First-principles data

HSE06 hybrid DFT predicts that Pb3ZrTi2O9 [Pmm2] has a theoretical least direct gap of 3.62 eV and a theoretical band gap with spin-orbit coupling of 3.24 eV.
G0W0@HSE06 with spin-orbit coupling gives In₄GeSb₂Te [No. 121] (start: HSE06) a margin of the class by G0W0 of 0.25 eV and an inversion energy by G0W0 (negative if inverted) of 0.25 eV.
r2SCAN+U predicts that Ca₇Ni₁₂MnO₃₂ [No. 8] has an energy of formation of -1.54 eV per atom.
r2SCAN meta-GGA predicts that the (101) surface of Fe11Ru5 [P4/mmm] has a surface energy of 2.57 J/m².
r2SCAN meta-GGA gives the (0001) surface of Sr₂Ca₄N₃Cl₃ [No. 164] a surface energy of 0.62 J/m².
r2SCAN+rVV10 gives FeIn₃ [No. 136] a bulk modulus of 70 GPa.
r2SCAN meta-GGA predicts that interstitial Cu in YHf3N4 [P63/mmc] (remark: with one N atom pushed out of its site) has a volume that one added Cu atom takes up of 22.7 Å³.
r2SCAN meta-GGA gives Zr₂CuGe₄ [No. 63] a volume of 17.2 Å³ per atom.
DFT (PBEsol) gives ScZr₃N [No. 221] a bulk modulus of 133 GPa.
DFT (PBEsol) gives the (100) surface of Sc₃AlC₄ [No. 71] a surface energy of 2.11 J/m².
r2SCAN meta-GGA gives the (001) surface of NaHgAsO4 [Cmcm] a surface energy of 0.42 J/m².
r2SCAN meta-GGA predicts that the (103) surface of HfMoN₂ [No. 62] has a surface energy of 2.02 J/m².